trigonal Nb6Zr3Ge2C7 [P-3m1] was studied in PBEsol, quasi-harmonic to first order, where its mean linear thermal expansion at 300 K by PBEsol equals 6.4 10⁻⁶/K, its mean linear thermal expansion from 300 to 1000 K by PBEsol equals 7.5 10⁻⁶/K, its mean Grüneisen parameter at 300 K by PBEsol equals 1.77 and its thermal pressure coefficient at 300 K by PBEsol equals 4.46 MPa/K.

fluorite-type NbH2 [Fm-3m] was studied in PBEsol, quasi-harmonic to first order, where its mean linear thermal expansion at 300 K by PBEsol equals 4.9 10⁻⁶/K, its mean linear thermal expansion from 300 to 1000 K by PBEsol equals 8.7 10⁻⁶/K and its mean Grüneisen parameter at 300 K by PBEsol equals 1.26.

Within PBEsol, quasi-harmonic to first order, Zr5Sn3B [P63/mcm] is found to have a mean linear thermal expansion at 300 K by PBEsol of 7.8 10⁻⁶/K, a mean linear thermal expansion from 300 to 1000 K by PBEsol of 8.2 10⁻⁶/K, a mean Grüneisen parameter at 300 K by PBEsol of 1.44 and a thermal pressure coefficient at 300 K by PBEsol of 2.80 MPa/K.

tetragonal intermetallic DyCd2In [P4/mmm] was studied in PBEsol, quasi-harmonic to first order, where its mean linear thermal expansion at 300 K by PBEsol equals 17.9 10⁻⁶/K, its mean Grüneisen parameter at 300 K by PBEsol equals 1.95 and its thermal pressure coefficient at 300 K by PBEsol equals 3.53 MPa/K.

Within PBEsol, quasi-harmonic to first order, tetragonal holmium indium germanide Ho2InGe2 [P4/mbm] is found to have a mean linear thermal expansion at 300 K by PBEsol of 15.1 10⁻⁶/K, a mean linear thermal expansion from 300 to 1000 K by PBEsol of 15.5 10⁻⁶/K, a mean Grüneisen parameter at 300 K by PBEsol of 1.82 and a thermal pressure coefficient at 300 K by PBEsol of 3.39 MPa/K.

Within PBEsol, quasi-harmonic to first order, tetragonal strontium palladium silicide SrPd2Si2 [I4/mmm] is found to have a mean linear thermal expansion at 300 K by PBEsol of 13.3 10⁻⁶/K, a mean linear thermal expansion from 300 to 1000 K by PBEsol of 14.0 10⁻⁶/K and a mean Grüneisen parameter at 300 K by PBEsol of 1.87.

tetragonal lanthanum ruthenium silicide LaRuSi3 [I4mm] was studied in PBEsol, quasi-harmonic to first order, where its mean linear thermal expansion at 300 K by PBEsol equals 8.5 10⁻⁶/K, its mean linear thermal expansion from 300 to 1000 K by PBEsol equals 9.3 10⁻⁶/K and its mean Grüneisen parameter at 300 K by PBEsol equals 1.49.

Within PBEsol, quasi-harmonic to first order, Hf2SnC MAX phase [P63/mmc] is found to have a mean linear thermal expansion at 300 K by PBEsol of 7.2 10⁻⁶/K, a mean linear thermal expansion from 300 to 1000 K by PBEsol of 8.0 10⁻⁶/K, a mean Grüneisen parameter at 300 K by PBEsol of 1.50 and a thermal pressure coefficient at 300 K by PBEsol of 3.18 MPa/K. Experimentally, it has a linear thermal expansion coefficient of 8.1 10⁻⁶/K (211 MAX phase, polycrystal, dilatometry).

Within PBEsol, quasi-harmonic to first order, tetragonal intermetallic NiIn2 [I4/mcm] is found to have a mean linear thermal expansion at 300 K by PBEsol of 17.6 10⁻⁶/K, a mean linear thermal expansion from 300 to 1000 K by PBEsol of 18.1 10⁻⁶/K, a mean Grüneisen parameter at 300 K by PBEsol of 2.06 and a thermal pressure coefficient at 300 K by PBEsol of 4.62 MPa/K.

Within PBEsol, quasi-harmonic to first order, K2Mo3As3 [P-6m2] is found to have a mean linear thermal expansion at 300 K by PBEsol of 19.5 10⁻⁶/K, a mean Grüneisen parameter at 300 K by PBEsol of 1.15 and a thermal pressure coefficient at 300 K by PBEsol of 1.89 MPa/K.

Within PBEsol, quasi-harmonic to first order, trigonal AlSiCN [P3m1] is found to have a mean linear thermal expansion at 300 K by PBEsol of 2.9 10⁻⁶/K, a mean linear thermal expansion from 300 to 1000 K by PBEsol of 4.7 10⁻⁶/K, a mean Grüneisen parameter at 300 K by PBEsol of 0.76 and a thermal pressure coefficient at 300 K by PBEsol of 1.76 MPa/K.

tetragonal scandium ruthenium silicide ScRu2Si2 [I4/mmm] was studied in PBEsol, quasi-harmonic to first order, where its mean linear thermal expansion at 300 K by PBEsol equals 6.9 10⁻⁶/K, its mean linear thermal expansion from 300 to 1000 K by PBEsol equals 7.6 10⁻⁶/K, its mean Grüneisen parameter at 300 K by PBEsol equals 1.51 and its thermal pressure coefficient at 300 K by PBEsol equals 3.58 MPa/K.

cubic calcium osmium hydride Ca2OsH6 [Fm-3m] was studied in PBEsol, quasi-harmonic to first order, where its mean linear thermal expansion at 300 K by PBEsol equals 17.6 10⁻⁶/K and its mean Grüneisen parameter at 300 K by PBEsol equals 1.51.

Within PBEsol, quasi-harmonic to first order, Ba7Ca [Im-3m] is found to have a mean linear thermal expansion at 300 K by PBEsol of 20.4 10⁻⁶/K, a mean Grüneisen parameter at 300 K by PBEsol of 0.77 and a thermal pressure coefficient at 300 K by PBEsol of 0.59 MPa/K.

tetragonal yttrium ruthenium phosphide YRu2P2 [I4/mmm] was studied in PBEsol, quasi-harmonic to first order, where its mean linear thermal expansion at 300 K by PBEsol equals 8.7 10⁻⁶/K, its mean linear thermal expansion from 300 to 1000 K by PBEsol equals 9.4 10⁻⁶/K, its mean Grüneisen parameter at 300 K by PBEsol equals 1.88 and its thermal pressure coefficient at 300 K by PBEsol equals 4.57 MPa/K.

cubic ruthenium phosphide RuP3 [Im-3] was studied in PBEsol, quasi-harmonic to first order, where its mean linear thermal expansion at 300 K by PBEsol equals 3.6 10⁻⁶/K, its mean linear thermal expansion from 300 to 1000 K by PBEsol equals 4.6 10⁻⁶/K, its mean Grüneisen parameter at 300 K by PBEsol equals 0.78 and its thermal pressure coefficient at 300 K by PBEsol equals 1.78 MPa/K.